Simulation summary

| Compound | Symmetry | Theory | Formation enthalpy [eV/atom] |
|---|---|---|---|
| LiLaSiO4 | Pnma | DFT-r2SCAN | -3.1 |